Formula  Space group  System  Method  Result
Ni8Zn2N3  Cmmm  -  r2SCAN  formation energy -0.10 eV/atom
LiAgHgSnS4(101) slab  I-4  -  r2SCAN  surface energy 0.36 J/m2
Pd3Te2  Cmcm  -  PBEsol  volume 19.2 Å³/atom
Ag2Te4O11  P-1  -  r2SCANh  volume 13.1 Å³/atom
Hf5Si3  P63/mcm  compare: mixture  LDA against the same mixture relaxed again  energy in LDA above the mixture of its competing phases 35 meV per atom
Mn2InSbO6  R3  elements: metals  r2SCAN+U  energy of the cheapest swap of two unlike atoms 0.18 eV
Be7C2N2  Pmma  -  HSE06  calculated band gap 2.31 eV
TiCuSn(10-12) slab  P63mc  slab: large  RPBE  adsorption energy of H by RPBE -0.48 eV